Formula, Symmetry, Case, Method, Remark, Result
gaseous ZrOBr2, -, name: dibromooxozirconium, ωB97X-D3(BJ), -, ZPE 0.117 eV
otherwise Cl-terminated Ge(001)-(2×1), -, "reaction Cl* + H* → HCl(g) (recombinative desorption) at the two atoms of one dimer (Ge-Cl and Ge-H), lateral cell area of 2.56 nm²", HSE06-D3(BJ)//r2SCAN+rVV10, not checked against measurements, "overall reaction energy, products separated 1.92 eV; ΔE(ads. products), pre-desorption reaction energy 1.41 eV; E_des of the gaseous product 0.51 eV"
isolated Cs⁰–Hg⁰ atom pair, -, "lowest-energy state found, μ > 0 for Hg(δ+) polarity", scalar-relativistic r2SCAN, -, dipole moment at R = 1.5 Å -6.01 D; dipole moment at R = 1.6 Å -6.26 D; dipole moment at R = 1.8 Å -6.63 D; dipole moment at R = 2 Å -6.88 D; dipole moment at R = 2.2 Å -7.12 D; dipole moment at R = 2.4 Å -7.41 D
N at the Σ5 (001) twist grain boundary in fcc Cu, -, "interstitial, 1.56 solute atoms per nm²", LAK + Landauer transport, the same calculation in r2SCAN missed its lab check on pure metals' clean boundaries; may not be converged, increase in resistance-area product over the clean boundary 0.149 fΩ m²; RA 0.305 fΩ m²; average reflection probability R 25.2 %; Landauer conductance per unit cross-sectional area 0.8257 ×10¹⁵ S/m²
Mg₂Ni₃Si Laves phase, -, -, DFT-r2SCAN, not checked against measurements, open-sheet share of the Fermi surface area 47 %; fraction of the total Fermi surface area in closed electron pockets 51 %; closed hole pocket share of the Fermi surface area 2 %
gas-phase reaction In(NMe2)3 + NH3 → In(NH2)(NMe2)2 + HNMe2, -, -, transition-state theory on PBE0-D3(BJ), not checked against measurements; the saddle lies below the separated products; the reactants first form a complex; the barrier from the reactants' complex may be much higher, "lg(k′/s⁻¹) at 200 °C and 100 Pa coreactant partial pressure, pseudo-first-order 5.2; lg(k′/s⁻¹) at 300 °C and 100 Pa coreactant partial pressure, pseudo-first-order 4.7; lg(k′/s⁻¹) at 400 °C and 100 Pa coreactant partial pressure, pseudo-first-order 4.4"
gaseous tin tetrabromide (SnBr4), -, "Sn atom (bonded to 4 Br), isolated gas-phase molecule", HSE06 ΔSCF on r2SCAN+rVV10 geometries, -, core-level Sn 3d5/2 binding-energy shift (relative to Sn bonded to 4 C in gaseous SnMe4) 3.30 eV
amorphous In-Ga-Zn-O (In:Ga:Zn = 2:1:2), -, "O atom (bonded to 3 In; 3.33 Å from the defect) at interstitial H (charge -1; as a hydroxyl; nearest metals Zn at 2.6 Å, In at 2.7 Å, In at 2.7 Å, Zn at 2.9 Å and In at 2.9 Å)", LAK on r2SCAN geometries, "such values missed their lab check; a learned potential made the glass; it may ionize in a larger cell; metals trap two of the electrons, and in HSE06 such forms are almost never as stable as charge +1", ¹⁷O C_Q 3.25 MHz
the reaction Ti(CH3CH(CH3)OH)(CH3CH(CH3)O)(NH2)* → Ti(CH3CH(CH3)O)(NH2)* + CH3CH(CH3)OH* on N/Ti-terminated TiN(100), -, -, rev-vdW-DF2, this method puts whole depositions too far uphill, ΔE_r (each adsorbed species calculated separately) 0.06 eV
CaPtGe₂, Immm, "r2SCAN-relaxed structure, a < b < c", DFT-r2SCAN, -, ⟨v_F⟩ 6.37 ×10⁵ m/s
"hydroxylated (101) surface of α-cristobalite SiO₂, 4.9 OH nm⁻², all single silanols", -, "reaction O-Hf(C5H5)(NMe2)2* + NH3 → O-Hf(C5H5)(NH2)(NMe2)* + HNMe2 (co-reactant's ligand exchange; following O-H* + HfCp(NMe2)3 → O-Hf(C5H5)(NMe2)2* + HNMe2; the grafted Hf is bonded to one O of the surface), lateral cell area of 1.63 nm²", r2SCAN+rVV10, not checked against measurements, reactant adsorption energy (negative if bound) -0.74 eV; E_rxn at the most stable site found (separated products vs. separated reactants) -0.04 eV
SiCH₃* + H* → CH₄* + Si* on an Si-terminated Mo₃Si(110) slab, -, -, optB88-vdW//rev-vdW-DF2, not checked against measurements, ΔE_r (each adsorbed species calculated separately) -0.14 eV
clean W(110) surface, -, "reaction [C4H7O]* + Hf(NEtMe)4 → NEtMe* + [C4H7O]Hf(NEtMe)3* (Hf(NEtMe)4 = tetrakis(ethylmethylamido)hafnium) at a full inhibitor layer of butanal (bound by butanal → C4H7O* + ½ H2; 4.0 per nm²), less one molecule per cell,, 1.48 nm² supercell, gas pressure 10 Pa", transition-state theory on optB88-vdW//r2SCAN+rVV10, "not checked against measurements; from a constrained structure, not a true saddle; with estimated vibrations", log10 of the forward rate constant from the adsorbed state (s⁻¹) at 250 °C -13.8
reaction TiF(OH)₂(g) + e⁻ → TiF(OH)(g) + OH⁺(g) + 2e⁻, -, -, B2GP-PLYP-D3(BJ)//ωB97X-D3(BJ), not checked against measurements, minimum energy thermochemically required for the reaction at 0 K 18.06 eV
gaseous RhBr2⁺, -, "triplet, cation of: rhodium dibromide", ωB97M-V//ωB97X-D3(BJ), "the singlet is spin-contaminated, so the true gap is probably about twice this; a ground state's spin is unsure", ΔE(triplet → singlet) excluding zero-point energy 0.20 eV
an isolated pair of neutral Si and Rh atoms, -, "lowest electronic state found, relative to the separate atoms", scalar-relativistic CCSD(T), not checked against measurements, interaction potential at an internuclear distance of 1.8 Å -3.224 eV; interaction potential at an internuclear distance of 2 Å -4.184 eV
gaseous Ge(NMe2)3(OH), -, -, PBE0-D3(BJ), -, "r_min(Ge–N), centre to ligand 1.812 angstrom; maximum centre–ligand Ge–N bond distance 1.829 angstrom; Ge-O internuclear separation (center-ligand) 1.780 angstrom; intrinsic atomic orbital (IAO) charge of the central Ge atom 1.40 e; net Bader charge on the Ge center 2.27 e"
aq. reaction producing P(O)(OH)₂(OSiH₂GeH₃) + GeH₄ from H₃PO₄ + SiH₂(GeH₃)₂, -, "undissociated solutes at 1 mol L⁻¹ in pure water, no explicit solvent molecules", DLPNO-CCSD(T)/CBS//B3LYP-D4 plus ωB97M-V/SMD solvation, checked against only a few measurements, free energy of reaction ΔG_r (T = 25 °C) -52.4 kJ/mol
bilayer of α-In2Se3-type Ga2Se3 (fourfold side down) in AbBcA CbBaC stacking, -, "stacking listed bottom to top, anions in uppercase", HSE06-D3(BJ) on r2SCAN+rVV10 geometries, "not checked against measurements; sensitive to the layer spacing, which this method didn't relax", energy relative to AbBcA BaAcB stacking 1.75 meV per unit cell
m-HfO₂, -, "vacancy-silicon pair (V_{O}–Si_{Hf}), charge -1, spin 1/2, on the O site with 3 Hf at a mean 2.08 Å, about C1 symmetry, nucleus: Hf with 6 O at 2.02 to 2.20 Å, 3.42 Å from the atom with the most spin", DFT-HSE06, the isotropic part lacks core polarization, ¹⁷⁷Hf Fermi contact hyperfine interaction 29.5 MHz; ¹⁷⁷Hf anisotropic hyperfine parameter b (A∥ = a + 2b) 2.31 MHz
near-interface As vacancy at Al₂O₃ on cation-terminated In₀.₅Ga₀.₅As(001), -, "4.8 Å into the In0.5Ga0.5As from interface 2, the lower cation-terminated (001) face of In0.5Ga0.5As against Al2O3, at a site bonded to 2 Ga + 2 In, Fermi level at the VBM of In0.5Ga0.5As, against grey As", DFT-HSE06, one site in one model; the defect moves or rebonds away from this site; not converged with the cell's size; not checked against measurements, E_f (q = -3) 5.73 eV
"Si dangling bond backed by two Si and one O near the SiO₂/Si₀.₇₅Ge₀.₂₅(001) interface, with the Si₀.₇₅Ge₀.₂₅ strained to Si", -, at a depth of 0.8 Å in the Si₀.₇₅Ge₀.₂₅ from interface 2, DFT-HSE06, one site in one model, "spin-only total magnetic moment of the supercell, charge state -1 0.00 μB; d_min of the Si atom (bond to O, q = -1) 1.682 angstrom; net atomic charge on the Si atom from IAO population analysis, charge state -1 0.26 e"
amorphous Al₂O₃ surface bearing 7.2 OH groups per nm², -, "reaction Mo(CO)6 → Mo(CO)5* + CO at a full inhibitor layer of acetylacetone (enol) (bound by Hacac + OH* → C5H7O2* + H2O; 3.6 per nm²), less one molecule per cell,, 1.11 nm² supercell, gas pressure 10 Pa", transition-state theory on r2SCAN+rVV10, not checked against measurements; one patch of a glass that a learned potential made; the slab has a lower form; with estimated vibrations, "log₁₀ of the Arrhenius prefactor for the surface reaction starting from the adsorbed state, in s⁻¹, at 250 °C 13.3; log10 of the forward rate constant from the adsorbed state (s⁻¹) at 250 °C -2.4"
monoclinic (P21/c) Hf₀.₅Zr₀.₅O₂ where La and Ga occupy 3.12% and 3.12% of the cation sites and compensating vacancies occupy 1.56% of the O sites, -, "fully relaxed Hf₁₅Zr₁₅LaGaO₆₃ supercell, one special quasi-random structure", DFT-HSE06, -, "orientationally averaged static dielectric constant, clamped cell 18.9; lowest principal low-frequency permittivity at constant strain, electronic plus ionic 16.3; ε_2^S (static, ε_1^S ≤ ε_2^S ≤ ε_3^S, principal values) 19.7; largest eigenvalue of the static dielectric tensor at fixed strain 20.7"